First-principles data

compound	symmetry	system	method	remark	result
(100)-oriented AgCu2PSe4 surface	I-42m, tetragonal	8.6 Å film	LDA	-	E_vac − E_VBM 5.24 eV
ordered SnS0.75SeTe0.25	Pm, monoclinic	neutral S_Se (site 2 of 4), 24-atom cell	PBEsol0	-	calculated widest gap in the density of states around EF 0.912 eV; calculated occupied-unoccupied gap 0.912 eV
Mg2Pb3S4Se	R-3m	(11-20) surface, 4.0 Å film	PBEsol	-	E_vac − E_VBM 5.34 eV
Au2Ag3	C2/m, monoclinic	-	PBEsol	doubtful: the k-mesh, or the interpolation on it, may be too coarse	average DOS within approximately ±0.4 eV of the Fermi level 0.259 states/eV per atom
FeRh2Sn	I4/mmm, tetragonal	-	PBEsol	-	average volume per atom 14.6 Å³/atom
Sc2RhPd	P4/mmm	(110) surface, 9.0 Å film	r2SCAN	-	average DOS within approximately ±0.2 eV of the Fermi level 0.658 states/eV per atom
RbNaCdTe2	Cccm, orthorhombic	-	PBEsol	-	bulk modulus K 16 GPa
Ti7MoC4	R3m, rhombohedral	neutral v_C (next to 6 Ti), 24-atom cell, from the pure elements	PBEsol	-	formation enthalpy 2.79 eV
CaMgScIn	F-43m, cubic	Y_Sc, 1 in 8	r²SCAN+rVV10	-	average DOS within approximately ±0.4 eV of the Fermi level 0.596 states/eV per atom
ordered Ga1.5Al0.5NAs	P3m1, trigonal	-	PBEsol	-	length of lattice vector a 3.544 angstrom; lattice parameter c 12.02 angstrom
PdGeS3	-	Au_Pd in a sheet, 1 in 4	r2SCAN	doubtful	total spin moment per cell 0.000 μB; largest local magnetic moment (spin contribution) 0.000 μB
CoAl5	P-3m1, trigonal	-	EAM (force field)	-	average volume per atom 15.7 Å³/atom